First-principles data

tetragonal MnNi (P4/mmm, No. 123) was studied in GGA-PBE, where its ΔE_f equals -0.15 eV per atom.